Computed values

Crystal	Symmetry	Case	Theory	Remark	top zone-centre optical mode [cm-1]
Mg2SbTe2	P63/mmc	-	PBE+D3(BJ)	without LO-TO splitting	240
tetragonal BaCu$_2$S$_2$	I4/mmm	under uniaxial strain of +1% in the [100] direction	DFT (PBEsol)	without LO-TO splitting	299
tetragonal NaO$_{10}$Sr$_2$Ta$_3$	P4/mmm	-	SevenNet-l3i5+D3(BJ) (machine-learned potential)	without LO-TO splitting	906
monoclinic GeO$_8$Si$_3$	C2/m	(001) in-plane biaxial strain of -1.6%	rigid-ion Morse (force field)	without LO-TO splitting	1046
trigonal Mg$_2$O$_3$Zn	P-3m1	under uniaxial strain of -3% in the [0001] direction	DFT (PBE)	without LO-TO splitting	607
Sc4InN5	R-3m	-	PET-OMAD-S (machine-learned potential)	without LO-TO splitting	640
tetragonal CrGa$_2$Sc	P4/mmm	-	MACE-MPA-0 (machine-learned potential)	not the ground state; without LO-TO splitting	197
cubic Ir$_2$MgO$_4$	Fd-3m	-	DFT (PBE)	without LO-TO splitting	545